Simulation summary

r2SCAN run on copper (space group Fm-3m), interstitial B paired with Ta substituting for Cu, supercell of 108 sites, pair distance 4.14 Å, 1 shared host neighbour, B with 6 neighbouring Cu finished: change in relaxation volume upon pair formation = 0.3 Å^3, largest shift in position of any host atom = 0.25 Å, Bader charge on Ta = 1.16 e, d_min(Ta-Cu) = 2.57 Å, Ta off-site displacement = 0.03 Å, Bader charge on B = -0.25 e
ωB97M-V/SMD//B3LYP-D4 run on the first intermediate in the aqueous cleavage of the Si-N bond of SiH(NH2)2-NHSiH3 (a cluster model of hydrogen-rich nitride or polysilazane) by HF2⁻, 3 further explicit waters, etchant at 1 mol/L, associative path; at this point: adduct finished: Si-N WBO (bond to leaving group) = 0.76, IAO partial charge of the central Si = 1.55 e, IAO atomic charge on the departing N atom = -1.19 e, Wiberg index of the Si–F bond just formed = 0.46
PBEsol + a Boltzmann-Landauer line model run on polycrystalline bcc Mo interconnect line with a 2 nm nonconducting liner, trench AR 2, 295 K, non-specular walls, grains one line-width long (remark: not checked against measurements; some of the line model's inputs missed their lab checks; the grain boundaries' resistance may not be converged) finished: unit-length resistance of the line at a trench width of 10 nm = 2450 Ω/μm, unit-length resistance of the line at a trench width of 15 nm = 550 Ω/μm, unit-length resistance of the line at a trench width of 20 nm = 219 Ω/μm, unit-length resistance of the line at a trench width of 50 nm = 17.7 Ω/μm
r2SCAN run on V_O–2H complex near the a-Al₂O₃/bixbyite In₂O₃(001) interface, d_int = 0.1 Å (in a-Al₂O₃, from interface #1) (remark: one site in one model; one charge is only metastable; the passivant doesn't stay bonded at the defect; the defect moves or rebonds away from this site; includes a wider rearrangement of the stack; an unsure charge correction; the same calculation in HSE06 missed its lab check) finished: +4/+3 thermodynamic transition level with respect to the VBM of bixbyite In₂O₃ = 2.61 eV